{"formula": "Pb15TiO17", "sg": "Pmm2, orthorhombic", "xc": "r²SCAN+rVV10", "remark": "without LO-TO splitting", "highest Γ-point phonon frequency [cm⁻¹]": 778}
{"formula": "Gd3CuSnS7", "sg": "P63, hexagonal", "xc": "r2SCAN", "remark": "without LO-TO splitting", "highest Γ-point phonon frequency [cm⁻¹]": 384}
{"formula": "CaIn2ZrO6", "sg": "R3, rhombohedral", "xc": "r2SCAN", "remark": "without LO-TO splitting", "highest Γ-point phonon frequency [cm⁻¹]": 631}
{"formula": "Ba2Co(PO4)2", "sg": "P21/c, monoclinic", "xc": "r²SCAN+U", "remark": "has imaginary modes; without LO-TO splitting", "highest Γ-point phonon frequency [cm⁻¹]": 1164}